Simulation summary

At the the study of a defect (r2SCAN, against HSE06's band edges) level, substitutional P on the S site in LiLa<sub>3</sub>SiS<sub>7</sub> in P6<sub>3</sub>, hexagonal shows a formation energy of the defect with the Fermi level at mid-gap, under growth conditions that favour it of 1.08 eV, an acceptor-related photoluminescence band maximum ħω_max of 1.23 eV and a classical energy barrier to non-radiative capture at the defect of 0.62 eV.
At the r2SCAN meta-GGA level, Zr<sub>3</sub>Ni<sub>5</sub>Pd<sub>4</sub> in P-3m1, trigonal shows a volumetric mass density of 9.58 g cm⁻³, an energy relative to competing phases of 37 meV atom⁻¹, an atomisation energy per atom of 5.31 eV/atom and a D(E<sub>F</sub>) of 0.31 per eV per atom.
According to HSE06 hybrid DFT, MgSnF<sub>6</sub> in P-31c, trigonal has a theoretical band gap of 7.71 eV.
According to r2SCAN meta-GGA, Ti8C2N3 in C2/m has a shear modulus of elasticity of 111 GPa and an E of 279 GPa.
At the r2SCAN meta-GGA level, BeGa<sub>2</sub>O<sub>4</sub> in Fd-3m, cubic shows a theoretical band gap of 4.82 eV.
At the r2SCAN+rVV10 level, the (110) facet of Sc<sub>3</sub>Nb<sub>3</sub>Os<sub>8</sub>Sn<sub>2</sub> in Pm-3m, cubic shows a surface energy of 2.67 J m-2.
According to r2SCAN meta-GGA, Sc<sub>3</sub>Ni<sub>6</sub>Si<sub>2</sub> in Im-3m, cubic has an incompressibility of 149 GPa.
At the r2SCAN meta-GGA level, KNb<sub>3</sub>O<sub>8</sub> in Cmmm, orthorhombic shows a net magnetization of 0.00 μB per atom.
At the the study of doping limits (r2SCAN+rVV10, against HSE06's band edges) level, CdZnSn<sub>2</sub>N<sub>4</sub> in Pmn2<sub>1</sub>, orthorhombic shows a p-type doping limit relative to the valence band maximum of 1.29 eV and a depth of the n-type pinning level below the bottom of the conduction band of -1.61 eV.
At the r2SCAN+rVV10 level, TlGd<sub>4</sub>Al<sub>3</sub>Ta<sub>2</sub>O<sub>16</sub> in C2/c, monoclinic (remark: the magnetic order is undecided) shows a net magnetization of 0.00 μB per atom.
At the r2SCAN meta-GGA level, BaLaO in P4/nmm, tetragonal shows a shear modulus of elasticity of 13 GPa and an E of 33 GPa.
According to r2SCAN meta-GGA, austinite (CaZn(AsO<sub>4</sub>)(OH)) has an E<sub>f</sub> of -1.97 eV/atom.
According to r2SCAN meta-GGA, Hg<sub>5</sub>Ga<sub>6</sub>O<sub>14</sub> in Cmc2<sub>1</sub>, orthorhombic has a V/N of 13.9 A^3/atom.
At the r2SCAN meta-GGA level, Sr<sub>6</sub>ScAl(BO<sub>3</sub>)<sub>6</sub> in R-3, rhombohedral shows an incompressibility of 99 GPa.
At the r2SCAN meta-GGA level, Dy<sub>2</sub>O<sub>2</sub>Se in P-3m1, trigonal shows an E<sub>f</sub> of -3.46 eV/atom.
According to r2SCAN meta-GGA, Mo2SiB2 in I-4m2 has a net magnetization of 0.00 μB per atom.